Q: What does r2SCAN give for rutile-type ZrO<sub>2</sub> (at 2 GPa)?
A: The lowest optical phonon at the zone centre (negative if imaginary) is 109.3 cm⁻¹, the mean lattice thermal conductivity at 300 K is 19.76 W/(m K), the lattice thermal conductivity across the c axis at 300 K is 17.86 W/(m K), the lattice thermal conductivity along the c axis at 300 K is 23.58 W/(m K) and the mean lattice thermal conductivity at 300 K with a single isotope of each element is 20.06 W/(m K).
When ZrO2 (cubic, Fm-3m) at ambient pressure is measured, the thermal conductivity is 2 W/(m K) (ceramic). When ZrO2 (phase not stated) at ambient pressure is measured, the thermal conductivity is 2 W/(m K) (ceramic, stabilised).

Task: estimate the PBEsol result for Ba3SiO [Imma] (at 4.5 GPa).
Answer: lowest optical phonon at the zone centre (negative if imaginary) 14.43 cm⁻¹